Computed values

Zn₂HgSTe₂ (space group Imm2, no. 44), keeping the Cd₂HgSTe₂ lattice by GW (G₀W₀@HSE06) → theoretical E_gap 0.97 eV
Sn₂AsI (space group R3̄m, no. 166) by DFT (PBEsol) (remark: without LO-TO splitting) → highest phonon wavenumber at q = 0 (without LO–TO splitting) 137 cm-1
Au₅Cu (space group P4/mmm, no. 123) by EAM (force field) → atomic volume 16.1 A^3/atom
Ge₃TeSe₈ (space group R3̄m, no. 166) by DFT (LDA) → electronic density of states near the Fermi level (within about 0.4 eV) 0.322 states/eV per atom
Ba₃MoO₆ (space group C2/m, no. 12), biaxial ε∥ = -1%, (010) plane by DFT (r2SCAN) → strain energy per atom 1.794 meV/atom, mean in-plane stress (negative in compression) -1.727 GPa
CsPbO₆I (space group P312, no. 149), under 20 GPa by revPBE0 → theoretical E_gap 3.35 eV
Ti₆InBi (space group P6̄m2, no. 187) by PBEsol+DMFT → maximum dynamically screened moment of a d shell in the paramagnetic state 0.313 μB, largest instantaneous d-electron local moment 1.704 μB, quasiparticle mass enhancement 1/Z 1.328
ordered Sn₀.₉Si₀.₁ (space group R3m, no. 160), biaxial ε∥ = +2%, (0001) plane by MGGAC → electronic density of states near the Fermi level (within about 0.2 eV) 0.042 states/eV per atom
ordered In₀.₅Al₀.₅Au (space group P4/mmm, no. 123) by DFT (r2SCAN) → D_calc 11.98 g/cm3, ⟨dNN⟩ 2.803 Å, lattice constant a 3.080 Å, length of lattice vector c 7.827 Å, avg. NN distance at the In site (14 neighbors) 3.249 Å
Nb₂VC₃ (space group P4/mmm, no. 123) by DFT (PBEsol) → atomic volume 10.4 A^3/atom
Cu₂AgAu (space group P2/m, no. 10), keeping the Pd₂AgAu lattice by hybrid DFT (HSE06) → theoretical E_gap 0.00 eV
BaAu₃B₂ (space group P6/mmm, no. 191) by DFT (PBEsol) → bulk modulus K 138 GPa
CrAg₈ (space group I4/mmm, no. 139) by DFT (PBEsol) → electronic density of states near the Fermi level (within about 0.2 eV) 0.307 states/eV per atom, spin polarisation of the electronic states near the Fermi level -10.04 %, max. atomic spin moment ms 3.870 μB
In3NPSb (space group Cm) by DFT (LDA) → theoretical E_gap 0.00 eV
La2NiZn (space group Amm2), at 1.5 GPa by hybrid DFT (HSE06) → atomic volume 25.3 A^3/atom
Ta₂Nb₂Pt (space group Cm, no. 8) by DFT (PBEsol) → enthalpy of formation -0.27 eV per atom